## SnGa2MgN4 (space group Pmn2_1)
evGW0 results
calculated bandgap: 2.96 eV

## TaLi7O6 (space group P1)
hybrid DFT (HSE06) results
calculated E_g^dir: 6.34 eV
calculated band-gap energy (incl. SOC): 6.14 eV

## Ge3AsP2 (space group C2/m)
r2SCAN+D4 results
calculated density: 4.38 g cm⁻³
decomposition energy (negative if stable): 1 meV atom⁻¹

## Pr3Mo2N6 (space group I4/mmm)
DFT (r2SCAN) results
calculated density: 7.40 g cm⁻³
decomposition energy (negative if stable): 26 meV atom⁻¹
total DOS at the Fermi energy: 0.35 per eV per atom

## AlAsO3 (space group R-3)
r2SCAN+rVV10 results
modulus of rigidity (G): 38 GPa
tensile modulus: 92 GPa

## NaAs (space group P2_12_12_1)
phonons at Γ and the response to a field (r2SCAN) results
static dielectric constant used in AMSET: 13.9
effective energy of the polar optical phonons: 16 meV

## ZnPt5P (space group P4/mmm)
G0W0 from r2SCAN results
G0W0 quasiparticle lifetime of electrons 2 eV above the Fermi level: 11.6 fs
G₀W₀ IMFP for 2 eV electrons: 8.4 nm
G₀W₀ IMFP for 5 eV electrons: 2.5 nm
G0W0 hole lifetime at 2 eV: 5.3 fs
G0W0 hole inelastic mean free path at 2 eV: 1.45 nm

## In3Se2S2 (space group C2/m)
DFT (r2SCAN) results
atomic volume: 24.0 A^3/atom